orthorhombic ordered YCu₂Al₁.₅Ga₀.₅ (Amm2) | DFT-PBEsol | density of states within about 0.4 eV of the Fermi level 0.467 states/eV per atom
orthorhombic Na₂PtS₂ (sodium platinum sulfide) (Immm), (010) face, thickness t = 6.6 Å | HISS+SOC (remark: doubtful: it includes the strain energy of another functional's geometry) | surface energy 0.35 J/m²
In2Ge2O7 (Fd-3m), W substituting for Ge, 1 in 8 | hybrid DFT (HSE06) (remark: doubtful: it includes the strain energy of another functional's geometry) | substitution energy 0.89 eV
Pd₈AgZn₂ intermetallic, slab cut parallel to the (010) plane, roughly 10 angstroms thick, using the ordered phase's crystallographic axes | DFT (r2SCAN) | work function 4.83 eV
Zr2InN (P63/mmc), Se substituting for N, 1 in 8 | DFT (LDA) (remark: doubtful: it includes the strain energy of another functional's geometry) | substitution energy 3.88 eV
tetragonal Ca₂Cu₄ZnGe₃ (calcium copper zinc germanide) (P4̄m2), substitutional aluminum impurity at the zinc site, site fraction 1/4 | DFT (r2SCAN) | substitution energy -0.33 eV
trigonal Co₃CuAl₂ intermetallic (P3m1) | PET-OMat-S (machine-learned potential) | elastic constant C44 60.72 GPa | Poisson's ratio (Hill average) 0.302 | longitudinal speed of sound in a polycrystal 5.799 km/s | transverse speed of sound in a polycrystal 3.087 km/s | elastic Debye temperature 447.4 K
MnNi₂Al₃ intermetallic, slab cut parallel to the (110) plane, thickness: approx. 8 Å | DFT-PBEsol | work function 4.75 eV
orthorhombic TaV₄Ga₃ intermetallic (Immm), (010) face, thickness t = 10.3 Å | r²SCAN+SOC (remark: doubtful: it includes the strain energy of another functional's geometry) | surface energy 2.56 J/m²
trigonal Rb₂NaRhBr₆ (rubidium sodium rhodium bromide) (P3̄m1), neutral vacant bromine site, calculated in a cell of 30 atoms | DFT-PBEsol | net spin moment of the cell 1 μB | largest spin moment on one atom 0.614 μB
orthorhombic ordered CdS₀.₅Se₀.₅ (Pmm2), substitutional indium impurity at the cadmium site (site 5 of 6), site fraction 1/16 | DFT (r2SCAN) | lattice constant a 4.268 Å | lattice constant b 8.521 Å | lattice constant c 12.04 Å | mean distance from the doped site to its 4 nearest neighbours 2.640 Å | change in volume per atom 1.060 %
orthorhombic CdSiN₂ (Pna2₁), (010) face, thickness t = 16.7 Å | DFT-PBEsol | surface energy 1.88 J/m²
ScHf₂Zn₉ intermetallic, slab cut parallel to the (100) plane, roughly 8 angstroms thick, using the ordered phase's crystallographic axes | DFT-PBEsol | lattice constant a 5.133 Å | lattice constant b 8.687 Å | mean distance to the nearest neighbour 2.561 Å | height between the outermost atoms 6.836 Å
orthorhombic GaBNP (Pmc2₁), substitutional aluminum impurity at the boron site, site fraction 1/8 | hybrid DFT (HSE06) | theoretical widest gap near the Fermi level 1.496 eV | theoretical gap between filled and empty levels 1.496 eV
hexagonal SrRh₆As₄ (strontium rhodium arsenide) (P6̄m2), neutral vacant rhodium site (11-fold site), calculated in a cell of 33 atoms | DFT (r2SCAN) | density of states within about 0.4 eV of the Fermi level 0.446 states/eV per atom
orthorhombic ordered In₀.₇₅Ga₀.₂₅Te₀.₂₅Se₀.₇₅ (Pmn2₁), neutral interstitial gallium, relative to the pure elements, supercell of 32 atoms | OFR2 (remark: doubtful: it includes the strain energy of another functional's geometry) | defect formation energy 1.15 eV